We ran MS-B86bl on ordered TiMoS2.5Te1.5 (P3m1) (remark: doubtful: it includes the strain energy of another functional's geometry) and found that its formation energy is -0.71 eV/atom.
When La2O3 (α) is measured, the formation enthalpy is -1793.3 kJ/mol (298 K). We ran r2SCAN+rVV10 on La2O3 (lanthanum(III) oxide) (R-3) and found that its formation energy is -3.62 eV/atom.